Pb2ZrTiO6 (PZT 50/50) (space group #160), Pd_Zr; DD-RSH-CAM (remark: this charge state isn't settled); distance between Pd and its nearest neighbor O in the -3 charge state 1.98 Å; distance of the Pd atom from the lattice site, charge -3 1.15 Å; distance between Pd and its nearest neighbor O in the -4 charge state 1.97 Å; distance of the Pd atom from the lattice site, charge -4 1.19 Å
a Si vacancy near the interface of SiO2 on Si(111), 3.8 Å into the Si from interface 2, at a site bonded to 4 Si; HSE06 (remark: one site in one model); net spin moment of the cell at charge -2 0.00 μB; closest Si–Si distance across the vacancy at charge -2 2.56 Å
P21/c ZrO2 with 3.12% of the cations replaced by La and 3.12% by V, stress-free, one quasi-random Zr30LaVO64 cell; r2SCAN+rVV10 (remark: not checked against measurements); energy relative to the polar orthorhombic Pca2_1 phase -18.6 meV per formula unit
amorphous indium zinc oxide with an atomic In:Zn ratio of 1:3, O atom (bonded to 3 In and 1 Zn; 2.85 Å from the defect) at an O vacancy (charge +2; the missing O was bonded to 1 In and 3 Zn; nearest metals Zn at 2.3 Å, In at 2.3 Å, Zn at 2.6 Å, Zn at 2.7 Å and Zn at 2.7 Å); LAK on r2SCAN geometries (remark: such values missed their lab check; a learned potential made the glass); ¹⁷O quadrupolar coupling constant C_Q 3.20 MHz
the reaction (CH3)2NNH2* → CH3N(CH2)NH2* + H* on Ru(0001) precovered with 1.9 (MeCp) per nm², 1.59 nm² cell; harmonic transition-state theory on r2SCAN+rVV10//rev-vdW-DF2 (remark: the same calculation in rev-vdW-DF2 missed its lab check on clean surfaces' barriers; any barrier to entering the layer is left out; may be too fast, as any rise to the separated fragments isn't counted); log10 of the reactive sticking coefficient at 300 °C, neglecting site blocking by the layer 0.0
GaAlAs2 (P-4m2) with a substitutional Si concentration of 3.4×10²⁰/cm³ (3.12% of Al lattice sites), ordered alloy, periodic array of neutral dopants, at the undoped r2SCAN lattice, no spin-orbit coupling; r²SCAN (remark: the same calculation in HSE06 missed its lab check); ΔE_BM (pristine host, rigid-band model, equal electron density) 0.312 eV; m*_opt (undoped host, rigid bands, same electron concentration) 0.277 m_e; unscreened plasmon energy of the undoped host at matched electron density in the rigid-band approximation (RBA) 1.31 eV
Si3Ge (P-4m2) with Ga on 0.521% of the Si sites (1.9×10²⁰ cm⁻³), ordered alloy, periodic array of neutral dopants, site beside 2 Si and 2 Ge, at the undoped r2SCAN lattice, site symmetry mm2, no spin-orbit coupling; r²SCAN (remark: not checked against measurements; another form is close in energy, and other methods may prefer it); doping-induced valence band edge shift (aligned at the host cores) 0.046 eV; VBM spectral weight 93 %; Ga character at the top of the valence band 1.9 %; doping-induced conduction band edge shift (aligned at the host cores) 0.015 eV; band-unfolding weight of the CBM state 100 %; Ga contribution to the conduction band minimum 0.3 %
perovskite SrZrO3 with 1 La and 1 Li both substituting for Sr per 8 formula units, lowest arrangement found, stress-free, space group Pm, pseudocubic axes a ≤ b ≤ c; r2SCAN+rVV10 (remark: not checked against measurements); length of lattice vector a 4.079 Å; unit-cell edge length b 4.087 Å; lattice parameter c 4.089 Å; unit-cell volume per formula unit (V/Z) 68.16 Å^3; mean angle subtended at a shared anion by adjacent octahedral cations 153.2 degrees; maximum deviation of the cell angles from 90° 0.8 degrees
anatase (titanium dioxide), Al_Ti, net spin 2 μB at charge +1 and 1 μB at charge 0; HSE06 (remark: the same atoms are lower as another defect; the host itself traps this carrier about as well); (+/0) thermodynamic transition level above the valence band edge 0.65 eV; (+/0) thermodynamic transition level below the conduction band edge 3.03 eV
OH-terminated α-Al2O3(1-102) with terminal and bridging OH densities of 4.1 and 4.1 nm⁻², respectively, surface O atom (bonded to 2 H and Al; donating an H bond to F, donating an H bond to O; 0.1 Å above the adsorbate-free surface's top heavy atom) beside reacted HF (split into F (on Al) and H (on O)), coverage 0.82 per nm²; PBEsol ΔSCF on r2SCAN+rVV10 geometries (remark: its lab check passed, but had no case like this; other products may be lower); O 1s BE (vs. E_vac of the adsorbate-free surface, one-point calibration to experiment) 538.32 eV; O 1s CLS relative to the substrate component 2.46 eV
monoclinic gallium(III) oxide, (Va_O–S_O) defect complex, charge +1, spin 1/2, on the O site with 3 Ga at a mean 1.91 Å and the O site with 3 Ga at a mean 1.91 Å, about C1 symmetry, nucleus: Ga with 5 O at 1.93 to 2.09 Å and 1 S at 2.37 Å, 4.5 Å from the atom with the most spin; PBEsol on HSE06 geometries (remark: this charge is never the stable one); nuclear quadrupole coupling constant (NQCC) of gallium-69 6.20 MHz; Voronoi spin population of the atom 0.017 electrons
HF2⁻ attack on a ScF2(H2O)-NHSc(OH)2(H2O) cluster representing ScN with Sc–N bond rupture in aqueous medium, 3 further explicit waters, etchant at 1 mol/L, a path on which the metal first binds the new group; LC-ωPBE-D3(BJ)/SMD//B3LYP-D4 (remark: this method missed its lab check; includes the metal's uptake of water; the metal may hold too few waters; forms with a further bridge, which can be much lower, were left out); G(reactant complex) − G(separated reactants) at 25 °C -77.2 kJ/mol; free energy of the Sc–F bond-forming transition state TS1 relative to the isolated reactants at 25 °C -52.5 kJ/mol; Gibbs free energy of the first intermediate (bond intact, new non-water ligand on the metal) relative to the separated reactants at 25 °C -108.8 kJ/mol; free energy of the second transition state (formation of the Sc–F bond) relative to the isolated reactants at 25 °C -78.4 kJ/mol; Gibbs free energy of the second intermediate (bond intact, new non-water ligand on the metal) relative to the separated reactants at 25 °C -123.2 kJ/mol; ΔG(TS3, Sc–N cleavage + H transfer) vs. separated reactants at 25 °C -79.5 kJ/mol
aniline adsorbed on Si(111), with one F on each top Si atom, coverage 0.87 per nm², intact; r2SCAN+rVV10 (remark: the gap nearly closes, so it's sensitive to the cell and method; an idealized termination); net Bader charge of the adsorbate 0.08 e; ΔE_vac on adsorption -0.32 eV
silver atom replacing rhodium at the Σ3 [1-10](112) symmetric tilt grain boundary in RhAl of CsCl type, one solute atom per 0.87 nm²; RPBE (remark: not checked against measurements); Rice-Wang embrittlement energy per solute atom, signed negative for embrittlers and positive for cohesion enhancers, solute at its lowest-energy site on either fracture surface -1.03 eV
zinc-blende gallium phosphide, (Va_Ga–O_P) defect complex, charge 0, spin 1, about C3v symmetry, nucleus: O with 3 Ga at 1.99 Å, part of the defect, 4.25 Å from the atom with the most spin; PBEsol on HSE06 geometries; a_iso(¹⁷O) 0.56 MHz; ¹⁷O dipolar hyperfine coupling T (A∥ = a_iso + 2T) 0.05 MHz; ¹⁷O C_Q 7.06 MHz; Voronoi spin population of the atom 0.004 electrons
HfZrO4 (HZO) (space group #7), Ta_Hf, polar orthorhombic phase, Hf and Zr in alternate (001) planes, charge -1, spin 1, about C1 symmetry, nucleus: O with 2 Zr at 2.03 to 2.17 Å and 1 Hf at 2.10 Å, 3.57 Å from the atom with the most spin; PBEsol on HSE06 geometries; a_iso(¹⁷O) -5.25 MHz; ¹⁷O dipolar hyperfine coupling T (A∥ = a_iso + 2T) -1.05 MHz; ¹⁷O C_Q 1.21 MHz; Voronoi spin population of the atom 0.029 electrons
wurtzite AlN (space group P63mc), Co on Al's site, charge -1, spin 3/2, about C3v symmetry, nucleus: Al with 4 N at 1.84 to 1.91 Å, 3.06 Å from the atom with the most spin, mean of 3 alike; DD-PBE0 on HSE06 geometries (remark: the isotropic part lacks core polarization); ²⁷Al isotropic hyperfine coupling constant 1.42 MHz; b(²⁷Al) = (A_∥ − A_iso)/2 0.65 MHz
Ti2N (space group P42/mnm), He migration by the interstitial mechanism, at the highest saddle for diffusion in three dimensions, He next to 4 Ti and 3 N; r²SCAN; shortest helium-titanium distance 1.78 Å; shortest helium-nitrogen distance 2.09 Å; distance between the He atom and the closest Ti site of the perfect lattice 1.66 Å; He jump distance 2.23 Å
gaseous GaCl2(OSiH3), name: dichloro(siloxo)gallium; G0W0@ωB97X-D3(BJ)//ωB97X-D3(BJ); E_B of occupied level 1 (numbered from the HOMO, degenerate levels grouped) 11.9 eV
bare CoSi2(111), ending in a Si-Co-Si trilayer, ordered monolayer of the carboxylic acid C19H38O2 (R-COOH → RCOO* + ½ H2, R = octadecyl), 5.47 molecules per nm², 2 per cell; BEEF-vdW on rev-vdW-DF2 geometries (remark: this kind of calculation missed its lab check; such changes were mostly too negative); work function shift ΔΦ on coating -1.64 eV
RuAl (space group Pm-3m), Ti-N pair (Ti on Al's site and interstitial N), CsCl type structure, 108-site supercell; RPBE on rescaled r2SCAN geometries (remark: not checked against measurements); E_bind for the most energetically favourable geometry found (positive if bound) 0.398 eV
zinc-blende silicon carbide, Si_i, 3C polytype, charge +2, spin 1, about C3v symmetry, nucleus: Si with 4 C at 1.81 to 2.00 Å and 1 Si at 2.40 Å, 2.4 Å from the atom with the most spin, mean of 3 alike; HSE06 (remark: the ground state is unsure; the cell is far too small for this state; the isotropic part lacks core polarization); ²⁹Si principal hyperfine coupling constant (smallest in magnitude) -2.22 MHz; ²⁹Si A-tensor principal component of second-largest magnitude -2.77 MHz; ²⁹Si principal hyperfine coupling constant of largest magnitude -7.82 MHz
aqueous conversion of [Sn(NH2OH)2(H2O)2]²⁺ (distorted seesaw, singlet, ligand bound by 2 O on N, protonated at amine N ×2) to [Sn(NH2OH)2(H2O)3]²⁺ (square pyramidal, singlet, ligand bound by 2 O on N, protonated at amine N ×2), balanced by liquid water; ligand, in any protonation state: hydroxylamine; PBE0-D3(BJ)/SMD//B3LYP-D4 with no outer waters (remark: not checked against measurements); standard Gibbs energy change at 25 °C 3.9 kJ/mol
oxidation reaction of Si(OH)3-GeH3 (cluster representation of SiGe) at its Si–Ge bond with the aqueous H2O2/F⁻ system, 3 further explicit waters, etchant at 1 mol/L, its parts already together, multistep oxidation; PBE0-D3(BJ)/SMD//B3LYP-D4 (remark: this method missed its lab check; ωB97M-V's barriers for Ge and SiGe are far above those from measured etch rates); Gibbs energy of activation at 25 °C taken as the largest increase from the reactants or any preceding minimum 47.7 kJ/mol; decadic logarithm of the Eyring–Polanyi rate per bond in s⁻¹ at 25 °C with the pre-formed etchant complex at 1 mol dm⁻³ 4.4
hydroxylated α-cristobalite SiO2(101) (single silanols, 4.9 OH/nm²), band of the O-H stretch of hydrogen-bonded OH bonded to Hf and Si (one mode per cell) at the reacting site before the step O-HfCl3* + MeNH2 → O-HfCl2(NHMe)* + HCl (earlier: HfCl4 binds at O-H and loses Cl as HCl), 1.6 nm² cell; r2SCAN+rVV10 (remark: not checked against measurements); integrated IR absorption intensity per cell, polarised along the surface normal 0.1 km/mol
bilayer of BiTeCl (Te-Bi-Cl from the bottom) on BiTeCl (Cl-Bi-Te from the bottom) in AcB CbA stacking, sites lettered from the bottom, anions in capitals; r2SCAN+rVV10 (remark: not checked against measurements); VB edge position at Γ relative to E_vac on the upper side -6.681 eV; VBM weight on layer 1 from the bottom 50 %; VBM weight on layer 2 from the bottom 50 %; CBM energy at the Γ point referenced to the top-surface vacuum level -5.018 eV; proportion of the conduction-band-edge state localised in layer 1 from the bottom 50 %; proportion of the conduction-band-edge state localised in layer 2 from the bottom 50 %
CH3C(CH3)NC(CH3)N adsorbed on Al/Ni-terminated NiAl(110) precovered with 12.8 Al per nm², 0.94 nm² cell; r2SCAN+rVV10//rev-vdW-DF2 (remark: the same calculation in rev-vdW-DF2 missed its lab check on clean surfaces); ΔE_form with CH4, NH3 and H2 gases as the energy reference 4.50 eV; adsorption energy difference from the bare surface (positive if weaker) -0.46 eV
amorphous gallium zinc oxide with an atomic Ga:Zn ratio of 1:5, metal atom (of those within 4 Å) whose 1s level changes most at an O vacancy (charge +2); r2SCAN ΔSCF (remark: not checked against measurements; a learned potential made the glass; without the cell's charged background, about 0.2 eV higher per unit of positive charge; some sites include a lasting rearrangement of the glass); Ga 2p binding energy minus its mean value in the defect-free film (averaged over 4 Ga sites) 0.91 eV; minimum Ga 2p core-level binding-energy shift over 4 Ga sites (relative to the Ga mean in the defect-free film) 0.58 eV; shift in Ga 2p core-electron binding energy (ΔCEBE) from the Ga average of the film without defects, maximum of 4 gallium sites 1.20 eV; Zn 2p binding energy minus its mean value in the defect-free film (averaged over 25 Zn sites) 0.90 eV; minimum Zn 2p core-level binding-energy shift over 25 Zn sites (relative to the Zn mean in the defect-free film) -0.13 eV; shift in Zn 2p core-electron binding energy (ΔCEBE) from the Zn average of the film without defects, maximum of 25 zinc sites 1.94 eV
clean (010)-oriented NiSi surface (Pnma convention, b shorter than a and c), Si atom (bonded to 2 H and 2 N, and to 2 Ni of the surface) of intact adsorbed SiH2(NEt2)2, coverage 0.44 per nm²; PBEsol ΔSCF on r2SCAN+rVV10 geometries (remark: not checked against measurements; the thin slab distorts; the surface is metastable, as it has a lower form); core-level Si 2p3/2 binding-energy shift (relative to Si bonded to 2 H and 2 N in gaseous SiH2(NEt2)2, after adding the adsorbate-free surface's work function) -0.30 eV
Mg,Nb-codoped polar orthorhombic Hf0.5Zr0.5O2 (Pca2₁) with 6.25% Mg and 12.5% Nb on the cation sites, stress-free, one quasi-random Hf13Zr13Nb4Mg2O64 cell, uniform polarization reversal with oxygen crossing the cation planes, through Pbcm; r²SCAN (remark: not checked against measurements); polarisation switching barrier 155.8 meV per formula unit; end-point energy difference of the switching path (final minus initial) at fixed dopant arrangement 4.4 meV per formula unit; c-axis spontaneous polarization, half the polarization change on switching 71.2 μC cm⁻²
hydroxylated monoclinic HfO2(-111), with 2.3 terminal OH, 2.3 bridging OH and 2.3 H2O per nm², recoil ejection of H from the surface, kick along the outward normal to the H atom, which has 1 H-O bond to the surface and is outermost, 1.31 nm² cell at 0 K; PBEsol on r2SCAN geometries (remark: not checked against measurements); neutral H removal energy at frozen geometry 5.32 eV
the aqueous cleavage of the Si-O bond of Si(CH3)(OH)2-OSiH3 (a cluster model of a low-k organosilicate) by OH⁻, 1 further explicit water, etchant at 1 mol/L, associative path; r2SCAN-D4/SMD//B3LYP-D4 (remark: this method missed its lab check; with so few waters the separated reactants lie too high, so the etchant seems too reactive); G(reactant complex) − G(separated reactants) at 25 °C -30.3 kJ/mol; Gibbs free energy of the first transition state (Si-O bond formation and H transfer) relative to the separated reactants at 25 °C 24.1 kJ/mol; G(adduct intermediate) − G(separated reactants) at 25 °C 1.8 kJ/mol; Gibbs free energy of TS2 (Si–O bond cleavage) relative to the separated reactants at 25 °C 5.4 kJ/mol; Gibbs free energy change from the separated reactants to the product complex at 25 °C -37.4 kJ/mol